* gas-phase dissociative ionization e⁻ + Te(SiMe3)2 → Te(SiMe3)⁺ + SiMe3 + 2 e⁻: B2GP-PLYP-D3(BJ)//ωB97X-D3(BJ) (remark: not checked against measurements) thermochemical threshold energy at 0 K 10.87 eV
* gaseous 1-C4H8, name: 1-butene: B2GP-PLYP-D3(BJ)//ωB97X-D3(BJ) vertical ionization energy 9.72 eV, adiabatic ionization energy 9.35 eV
* InGaZnO4 [P2/m], N on O's site next to Sn on Ga's site, with its cations ordered, in its lowest form at each charge: HSE06 (remark: its two charges lie on unlike sites or axes; not checked against measurements) transition level above valence band (+1/0) 1.34 eV, pressure coefficient of the transition level's height above the valence band (+1/0) -15 meV/GPa, pressure coefficient of the transition level's depth below the conduction band (+1/0) 38 meV/GPa
* alpha-quartz silicon dioxide, Cr incorporated on the Si sublattice (Cr_Si), charge -2, spin 2, about C2 symmetry, nucleus: Si with 4 O at 1.56 to 1.65 Å, 3.11 Å from the atom with the most spin, mean of 2 alike: DD-PBE0 on HSE06 geometries (remark: the isotropic part lacks core polarization) isotropic ²⁹Si hyperfine coupling a -0.52 MHz, axial ²⁹Si hyperfine coupling b (A∥ = a + 2b) -0.54 MHz
* V_O with 2 N substituting for 2 adjacent O, near the amorphous HfO2/amorphous In2O3 interface, within non-crystalline In2O3, 2.4 Å from interface no. 1: HISS (remark: one site in one model; a nearby site is lower; a lower state of another sort isn't counted; the same calculation in HSE06 missed its lab check) transition level above valence band of amorphous In2O3 (+4/+3) 1.34 eV
* interstitial H near the interface of orthorhombic Hf0.5Zr0.5O2(100) on amorphous SiO2, 4.1 Å into the orthorhombic Hf0.5Zr0.5O2 from interface 1, bonded to 1 O at charge +1, bonded to 1 Hf + 1 Zr at charge -1: TASK (remark: one site in one model; the same calculation in HSE06 missed its lab check) transition level above valence band of orthorhombic Hf0.5Zr0.5O2 (+1/-1) 3.40 eV
* Si(100) 2×1 with both atoms of every dimer bearing one H, etch step (*Si)2(*SiH)SiH + HCl(g) → (*Si)(*SiH)SiHCl + *SiH (HCl breaking the Si-Si back bond), 1.18 nm² surface cell: HSE06-D3(BJ)//r2SCAN+rVV10 (remark: not checked against measurements) adsorption energy before reaction (negative if bound) -0.22 eV, reaction energy (from the separated reactants to the product) -0.19 eV
* a-In-Zn-O (cation ratio In:Zn = 1:5), O atom (bonded to 4 Zn at 1.93 to 2.00 Å) (the lower in coupling of 2 such), non-defective cell, melt-quench realization 1: LAK on r2SCAN geometries (remark: such values missed their lab check; a learned potential made the glass) quadrupole coupling C_Q of ¹⁷O -2.26 MHz
* amorphous phase of In-Ga-Zn-O with 5:1:3 cation stoichiometry, O atom (neighbours In at 2.10 Å (which has 6 O), In at 2.11 Å (6 O), Zn at 2.20 Å (4 O), Zn at 2.22 Å (4 O); 2.58 Å from the defect) at interstitial H (charge -1; as H on metal; nearest metals Zn at 1.7 Å, Zn at 1.8 Å, Zn at 1.9 Å, In at 3.3 Å and In at 3.3 Å): r²SCAN (remark: such values missed their lab check; a learned potential made the glass; usually not the lowest form at this charge; the sign means little, as η is near 1) quadrupole coupling C_Q of ¹⁷O -3.86 MHz, field-gradient asymmetry η 0.94
* aqueous [Rh(H2O)6]³⁺ ion, octahedrally coordinated, singlet spin state: ωB97M-V/SMD//B3LYP-D4 with 12 explicit outer waters mean total intrinsic atomic orbital charge on the outer waters 1.00 e
* zinc sulphide [F-43m, cubic], γ-line for a rigid shift of 1/2[1-10] on the (111) plane, shuffle-type slip, interplanar direction compressed by 3%, energy counted with the work against the fixed normal stress: LDA on r2SCAN geometries (remark: not checked against measurements) unstable stacking fault energy (relaxed only along the normal) 986 mJ/m²
* the gas-phase reaction GaCpMe2 → GaMe2 + Cp: a collision-limit estimate on CCSD(T)//PBE0-D3(BJ) (remark: not checked against measurements) log10 of an upper bound on the high-pressure rate constant in s⁻¹ (200 °C) -12.9, log10 of an upper bound on the high-pressure rate constant in s⁻¹ (300 °C) -7.3, log10 of an upper bound on the high-pressure rate constant in s⁻¹ (400 °C) -3.3
* formation of SiHI2* and an adsorbed hydrogen atom from SiH2I2* on silicon-terminated C49-type TiSi2(021) (Miller indices for a < c < b): RPBE//rev-vdW-DF2 (remark: it probably has a faster way to split; the saddle is mainly another motion than the bond's breaking; further bonds break past the saddle; the reactant is unbound in this method, so this means little) activation barrier from the adsorbed reactant 0.40 eV
* (0001) face of SiC (4H polytype) in which every outermost silicon atom carries one hydrogen atom, O atom (in OH; bonded to H, and to Si of the surface; donating an H bond to N) of reacted N2O (split into N2 (with no bond to the surface) and OH (with H from the slab, on Si)), 1.02 nm⁻² coverage: r2SCAN on r2SCAN+rVV10 geometries (remark: other products may be lower) Bader charge of O (ground state) -1.48 e, Bader charge of O (with the core hole, counting its charge) -0.86 e, adsorbate's gain of Bader electrons with the core hole (which overstates the charge transfer) 0.20
* neutral Nb atom interacting with a neutral Au atom in vacuum, most stable electronic state found, plus sign indicates excess positive charge on the Au side: scalar-relativistic r2SCAN dipole moment (0.8 Å apart) -4.46 D, dipole moment (0.9 Å apart) -4.35 D, dipole moment (1 Å apart) -4.62 D, dipole moment (1.1 Å apart) -4.97 D, dipole moment (1.2 Å apart) -5.29 D, dipole moment (1.3 Å apart) -5.61 D
* the aqueous cleavage of the Si-Br bond of Si(SiH3)3-Br (a cluster model of silicon after a halogen's etch) by HF, 3 further explicit waters, etchant at 1 mol/L, associative path: r2SCAN-D4/SMD//B3LYP-D4 (remark: this method missed its lab check; rough, as its top isn't a saddle) Gibbs energy barrier at 25 °C (largest rise from the reactants or any minimum reached first) 43.3 kJ/mol, log10 of the Eyring rate per bond in s⁻¹ (25 °C, 1 mol/L of etchant) 5.2